Calculated properties

Formula, Symmetry, Theory, Result
BaAu4In, #12, r2SCAN, 5p-projected electron count per In site in the occupied bands 2.4; occupied In 5p band center relative to the Fermi level -3.40 eV
V6Cr5Ge, #71, r2SCAN, 3d-projected electron count per V site in the occupied bands 3.9; occupied V 3d band center relative to the Fermi level -1.66 eV; 3d-projected electron count per Cr site in the occupied bands 5.2; occupied Cr 3d band center relative to the Fermi level -1.66 eV; 4s-projected electron count per Ge site in the occupied bands 1.3; occupied Ge 4s band center relative to the Fermi level -9.71 eV
TaW3, Immm, r2SCAN, 5d-projected electron count per Ta site in the occupied bands 4.0; occupied Ta 5d band center relative to the Fermi level -2.53 eV; 5d-projected electron count per W site in the occupied bands 4.9; occupied W 5d band center relative to the Fermi level -2.65 eV
LaMgSi, #62, r2SCAN, 5d-projected electron count per La site in the occupied bands 2.4; occupied La 5d band center relative to the Fermi level -1.99 eV; 4f-projected electron count per La site in the occupied bands 0.1; occupied La 4f band center relative to the Fermi level -1.61 eV; 3p-projected electron count per Si site in the occupied bands 3.5; occupied Si 3p band center relative to the Fermi level -2.25 eV
BaNiAs2, #63, r2SCAN, 4p-projected electron count per As site in the occupied bands 4.0; occupied As 4p band center relative to the Fermi level -3.09 eV
RbCO2N5, #9, r2SCAN, 4p-projected electron count per Rb site in the occupied bands 6.0; occupied Rb 4p band center relative to the valence band maximum -7.90 eV; 2p-projected electron count per C site in the occupied bands 2.1; occupied C 2p band center relative to the valence band maximum -4.42 eV; 2p-projected electron count per O site in the occupied bands 4.4; occupied O 2p band center relative to the valence band maximum -2.81 eV
Zr2TiNi4Sb4, Pm, r2SCAN, 4d-projected electron count per Zr site in the occupied bands 3.2; occupied Zr 4d band center relative to the Fermi level -2.60 eV; 3d-projected electron count per Ti site in the occupied bands 3.0; occupied Ti 3d band center relative to the Fermi level -1.93 eV; 3d-projected electron count per Ni site in the occupied bands 8.9; occupied Ni 3d band center relative to the Fermi level -2.17 eV
SrMg9Al2, #141, r2SCAN, 3p-projected electron count per Al site in the occupied bands 3.8; occupied Al 3p band center relative to the Fermi level -2.50 eV
C18H17N3O2, #2, r2SCAN+rVV10, 2p-projected electron count per C site in the occupied bands 2.8; occupied C 2p band center relative to the valence band maximum -4.65 eV; 1s-projected electron count per H site in the occupied bands 0.7; occupied H 1s band center relative to the valence band maximum -5.30 eV; 2p-projected electron count per O site in the occupied bands 4.4; occupied O 2p band center relative to the valence band maximum -3.64 eV
UCo2Ge2, #139, r2SCAN, 6d-projected electron count per U site in the occupied bands 2.8; occupied U 6d band center relative to the Fermi level -3.08 eV; 5f-projected electron count per U site in the occupied bands 2.9; occupied U 5f band center relative to the Fermi level -0.81 eV; 3d-projected electron count per Co site in the occupied bands 7.9; occupied Co 3d band center relative to the Fermi level -2.05 eV
Ba2AgUO6, #12, r2SCAN, 4d-projected electron count per Ag site in the occupied bands 9.4; occupied Ag 4d band center relative to the valence band maximum -3.33 eV; 5p-projected electron count per Ba site in the occupied bands 5.9; occupied Ba 5p band center relative to the valence band maximum -11.61 eV; 6d-projected electron count per U site in the occupied bands 1.8; occupied U 6d band center relative to the valence band maximum -3.90 eV
HfPd7Sb2, #139, r2SCAN, 5d-projected electron count per Hf site in the occupied bands 2.7; occupied Hf 5d band center relative to the Fermi level -3.65 eV; 4d-projected electron count per Pd site in the occupied bands 9.3; occupied Pd 4d band center relative to the Fermi level -3.59 eV; 5s-projected electron count per Sb site in the occupied bands 1.6; occupied Sb 5s band center relative to the Fermi level -10.31 eV